crystal  system  method  remark  length of the new Co-O bond in the product [Å]
SiOCH, modeled as methylated amorphous SiO₂ with 2.8 Si-CH₃ and 1.4 OH per nm²  reaction CoCp(CO)2 → Co(C5H5)(CO)* + CO (CoCp(CO)2 = dicarbonyl(cyclopentadienyl)cobalt), 1.45 nm² surface unit cell  r²SCAN+rVV10  one patch of a glass that a learned potential made; the slab may have a lower form  2.00